Computed values

| formula | symmetry | system | functional | remark | result |
|---|---|---|---|---|---|
| W on Hf's site near the interface of monoclinic HfO2(001) on amorphous SiO2 | - | site 1.1 Å inside monoclinic HfO<sub>2</sub>, counted from interface 2, coordinated to 7 O | HSE06 | one site in one model; one charge is only metastable; includes a wider rearrangement of the stack; this method missed its lab check | vertical charge-transition level from -3 to -2, measured from the m-HfO<sub>2</sub> valence-band maximum 4.59 eV; relaxation energy after the vertical transition from charge -3 to -2 1.15 eV; mass-weighted atomic displacement on charge capture or emission, ΔQ (-2/-3) 2.7 amu^½ Å |
| Si | - | Se at a substitutional site paired with B at a substitutional site (SeSi–BSi), charge-state-specific ground-state geometry | DD-r²SCAN | - | P<sub>min</sub> (q = 0), lowest principal value of the elastic dipole tensor P<sub>ij</sub> (P > 0 for expansion) -8.0 eV; median of the three elastic dipole tensor eigenvalues for the defect with charge 0 (positive when the crystal tends to expand) -8.0 eV; maximum eigenvalue of the elastic dipole tensor P<sub>ij</sub> for q = 0 (positive = expansive) -4.4 eV |
| a-InGaZnO<sub>4</sub> functionalized with OH at 6.9 groups/nm² | - | surface O atom (bonded to 2 Zn, and to Zr of the adsorbate; 0.3 Å below the adsorbate-free surface's top heavy atom) beside the adsorbed product of the step O-H* + O-ZrCl3* → (O)2ZrCl2* + HCl (earlier: ZrCl4 binds at O-H and loses Cl as HCl), adsorbed at a surface density of 0.86 × 10¹⁴ per cm² | r²SCAN+rVV10 | one small patch, and a learned potential made the glass; the surface is metastable, as it has a lower form; the product may have lower forms | d<sub>min</sub>(O–Zn) 1.92 angstrom; longest O–Zn bond length 2.01 angstrom; O–Zr bond length to the adsorbate 1.95 angstrom |
| bare NiSi(010), in the setting Pnma, whose b is the shortest axis | - | surface Ni atom (bonded to 3 Si, and to Si of the adsorbate; 0.1 Å below the adsorbate-free surface's top heavy atom) beside intact adsorbed SiH2, coverage 0.89 per nm² | PBEsol ΔSCF on r²SCAN+rVV10 geometries | its lab check passed, but had no case like this; the thin slab distorts; the surface is metastable, as it has a lower form; at best metastable, as a reacted form is lower; a bond of the surface opens | Ni 2p3/2 binding energy shift relative to the substrate peak -0.66 eV |
| baddeleyite-type HfO<sub>2</sub> | - | vacancy on the O sublattice paired with Nb at the Hf position (VO–NbHf), charge-state-specific ground-state geometry | r²SCAN | not checked against measurements | algebraically smallest eigenvalue of P<sub>ij</sub>, the elastic dipole tensor, in the +1 charge state with E<sub>F</sub> at the valence-band edge (positive if the crystal expands) -7.5 eV; middle of the three eigenvalues of the elastic dipole P, charge state q = +1, Fermi level pinned at the VBM, P > 0 for expansion -5.2 eV; highest principal component of the elastic dipole tensor, P<sub>max</sub> (charge state +1, Fermi level at the valence band maximum, positive for expansion of the host) -1.8 eV |
| CH<sub>3</sub>C(O)OOH + SiH<sub>2</sub>(NH<sub>2</sub>)<sub>2</sub> reaction yielding CH<sub>3</sub>COOH + SiH(OH)(NH<sub>2</sub>)<sub>2</sub> in water | - | undissociated species, c = 1 mol/L, pure H2O as implicit solvent only | DLPNO-CCSD(T)/CBS//B3LYP-D4 plus ωB97M-V/SMD solvation | checked against only a few measurements | Gibbs free energy of reaction at 25 °C -458.7 kJ mol⁻¹ |
| cubic diamond (C) | - | Te at a substitutional site (TeC), +1 charge state with 1 unpaired e⁻ | HSE06 | from a small supercell, whose images affect the defect strongly | on-site IFC of Te (softest axis) 47.3 eV/Å²; on-site IFC of Te (intermediate axis) 60.1 eV/Å²; largest eigenvalue of the on-site force-constant matrix of Te 60.9 eV/Å² |
| clean (110) face of TiO<sub>2</sub> in the rutile structure | - | surface Ti atom (bonded to 5 O, and to Cl of the adsorbate; 0.9 Å below the adsorbate-free surface's top heavy atom) beside reacted MoO2Cl2 (split into ClMoO2 (on O and Ti) and Cl (on Ti)), adsorbed at a surface density of 0.87 × 10¹⁴ per cm² | r²SCAN on r²SCAN+rVV10 geometries | other products may be lower | net Bader charge of the titanium atom in the ground state 2.27 e |
| beta-Ga2O3 | C2/m | Zr on Ga's site next to interstitial H, charge 0, at a 6-fold site of Ga, Cs symmetry, local vibrational mode: the 2nd highest of 3 | r²SCAN | - | Δω<sub>harm</sub> (H→D at the defect) -338.9 cm-1; harmonic frequency ratio r = ω(H)/ω(D) for deuterium substitution of the defect's hydrogen 1.351; ¹⁶O → ¹⁸O isotope shift of the harmonic frequency for an O atom 2.25 Å from the defect H atom -3.3 cm-1 |
| reactant complex of the gas-phase ligand exchange Sb(N(CH3)2)3 + BH3 → SbH(N(CH3)2)2 + BH2N(CH3)2 | - | spin multiplicity 1 | PW6B95-D3(BJ)//ωB97X-D3(BJ) | not checked against measurements | enthalpy change from the free reactants at 298 K -161.0 kJ mol⁻¹ |
| amorphous indium-zinc oxide (5:1 In:Zn) | - | O atom (bonded to 2 In and 2 Zn; 2.48 Å from the defect) at interstitial H (charge -1; as H on metal; nearest metals In at 1.8 Å, Zn at 1.9 Å, In at 2.8 Å, Zn at 2.9 Å and In at 2.9 Å) | r²SCAN | such values missed their lab check; a learned potential made the glass; usually not the lowest form at this charge | C_Q(¹⁷O) 2.54 MHz; EFG tensor asymmetry 0.89 |
| h-BN | #194 | B-on-N antisite paired with Al at the B position (BN–AlB), at the measured lattice, charge -1, spin 1/2, about Cs symmetry, nucleus: Al with 3 N at 1.77 to 2.05 Å and 1 B at 1.91 Å, part of the defect, 1.91 Å from the atom with the most spin | PBEsol on HSE06 geometries | the isotropic part lacks core polarization | ²⁷Al isotropic hyperfine coupling constant 234 MHz; ²⁷Al anisotropic hyperfine constant b (A∥ = a + 2b) 20.8 MHz |
| RuOF<sub>4</sub> + GeH<sub>3</sub> → RuOF<sub>3</sub> + GeH<sub>3</sub>F (abstraction, gas phase) | - | - | CCSD(T)//ωB97X-D3(BJ) | the same calculation in ωB97M-V missed its lab check on transition metals' reaction enthalpies | enthalpy of reaction at 298 K -242.0 kJ mol⁻¹ |
| ZnO | #186 | hexagonal wurtzite, stretched by the same strain along both axes in (10-10), thickness unconstrained | r²SCAN | past the first instability in r2SCAN | minimum acoustic tensor eigenvalue ρv² under 14% biaxial strain -24.9 GPa |
| monoclinic ZrO2 | P21/c | Al on Zr's site next to N on O's site, charge +3, at a 3-fold site of O, C1 symmetry, local vibrational mode: the highest of 2, mainly a stretch of O-N | PBEsol at r²SCAN's lattice | its lab check passed, but had no case like this | harmonic vibrational frequency (72-site supercell, single k-point) 1231 cm-1 |
| vacuum-separated Hf<sub>0.5</sub>Zr<sub>0.5</sub>O<sub>2</sub> (001) slab containing 6 cation planes and constructed from the antipolar orthorhombic structure (space group Pbca) | - | indexed on a 10.0 × 5.2 × 5.1 Å cell, Hf and Zr in alternate planes, bare, doped with 2 N for O and 1 O vacancy per 53 Å² cell, dopants in the outermost cation layer | r²SCAN+rVV10 | this method missed its lab check; includes a lasting rearrangement of the host; the doped film is only metastable with the dopants in the middle; includes a lasting rearrangement of the host with the dopants in the middle; includes a rearrangement of a face with the dopants in the middle | segregation energy relative to dopants at the film center (negative when segregation is favored) -0.514 eV per N |
| amorphous Ga-Zn oxide (Ga:Zn = 1:5) | - | Zn atom (bonded to 4 O; 2.71 Å from the defect) (the higher in coupling of 2 such) at an O vacancy (charge +2; the missing O was bonded to 1 Ga and 2 Zn; nearest metals Ga at 2.4 Å, Zn at 2.7 Å, Zn at 2.7 Å, Zn at 2.7 Å and Zn at 2.8 Å) | LAK on r²SCAN geometries | such values missed their lab check; a learned potential made the glass | QCC C_Q for Zn-67 26.3 MHz |
| gaseous PH(OMe) | - | name: hydrido(methoxo)phosphorus | binary-encounter-Bethe (BEB) theory on G0W0 levels//ωB97X-D3(BJ) | not checked against measurements | total electron-impact ionization cross section at 70 eV 8.70 Å²; total electron-impact ionization cross section at 100 eV 8.44 Å²; total electron-impact ionization cross section at 200 eV 6.67 Å²; total electron-impact ionization cross section at 500 eV 3.90 Å²; total electron-impact ionization cross section at 1000 eV 2.36 Å² |
| the reaction CH3O* → HCHO* + H* on Ir(100) | - | - | harmonic transition-state theory on r²SCAN+rVV10//rev-vdW-DF2 | the same calculation in rev-vdW-DF2 missed its lab check on barriers | log10 of the forward rate coefficient in s⁻¹ at 200 °C 7.9; log10 of the forward rate coefficient in s⁻¹ at 300 °C 8.8; log10 of the forward rate coefficient in s⁻¹ at 400 °C 9.4; 300 °C reverse rate constant per site at unit coverages, log10(k/s⁻¹) 2.8 |
| gas-phase oxidative addition of GeH<sub>4</sub> to RhH(CO)<sub>3</sub> to form RhH<sub>2</sub>(GeH<sub>3</sub>)(CO)<sub>3</sub> | - | - | ωB97X-D3(BJ) | - | r_Ge–H (broken bond, product geometry) 2.54 angstrom; product Mayer bond order for the broken germanium–hydrogen bond 0.07; distance between the newly bonded Rh and Ge atoms in the product 2.44 angstrom; MBO of the newly formed Rh–Ge bond in the product 0.78; distance between the newly bonded Rh and H atoms in the product 1.58 angstrom; MBO of the newly formed Rh–H bond in the product 0.81 |
| gas-phase reaction of Rh(hfac)(CO) with HCl to give RhH(hfac)Cl(CO) | - | hfac: hexafluoroacetylacetonate | r²SCAN-D4//ωB97X-D3(BJ) | the same calculation in ωB97M-V missed its lab check on transition metals' reaction enthalpies | enthalpy of reaction at 298 K -137.3 kJ mol⁻¹ |
| Zn<sub>4</sub>SeS<sub>3</sub> | #215 | Mg interstitial (Mg<sub>i</sub>), atomically ordered alloy, growth limit most favourable to defect formation, magnesium chemical potential of -1.39 eV measured from the element | r²SCAN with HSE06 band edges | a lower state may be missing; the guest may have taken a host atom's site; not checked against measurements | E<sub>form</sub> at the VBM (q = 0) 3.78 eV |
| amorphous gallium-zinc oxide (1:1 Ga:Zn) | - | metal with the most spin at an O vacancy holding one H (charge 0; with one electron trapped on metals) | HSE06 on r²SCAN geometries | not checked against measurements; a learned potential made the glass; the isotropic part lacks core polarization; such forms are almost never the stable ones; most sites may ionize in a larger cell; some sites aren't minima in HSE06 | average Fermi contact coupling A<sub>iso</sub> of ⁶⁷Zn over the 9 sites where that is Zn 501 MHz; minimum ⁶⁷Zn A<sub>iso</sub> over 9 sites where that is Zn 347 MHz; a<sub>iso</sub>(⁶⁷Zn), max of 9 Zn sites 741 MHz; scatter (1σ) of the isotropic ⁶⁷Zn hyperfine coupling over 9 sites where that is Zn 149 MHz |
| gas-phase dissociative electron attachment e⁻ + ScCl2(NEt2) → ScCl(NEt2)⁻ (rearranged) + Cl | - | - | CCSD(T)//ωB97X-D3(BJ) | not checked against measurements; spin-contaminated | thermodynamic energy threshold E<sub>thr</sub> at 0 K 4.46 eV |